Calculated properties

Within DFT-r2SCAN, a (100) thin film of ordered Cs$_{0.6}$Rb$_{0.4}$I (~8 Å thick ({211} of the parent cubic lattice)) is found to have an electron affinity of 1.51 eV. In substituting for Ga in BaAu2GaGe in Cmme (1 in 6) was studied in SG4, where its density of states within about 0.4 eV of the Fermi level equals 0.504 states/eV per atom.